Computed values

compound; symmetry; theory; linear dichroism of the P K edge [Mb]; depth of the P K edge's first peak under the conduction band by the Bethe-Salpeter equation [eV]
WP6F18; R-3; BSE on r2SCAN; 0.05; 4.0
PF3·2HF; P1; BSE on r2SCAN; 1.89; 6.9
PHF4; Pbcm; BSE on r2SCAN; 1.30; 6.2
ZnC3H9P2O6N·H2O; P-1; BSE on r2SCAN; 1.13; 1.2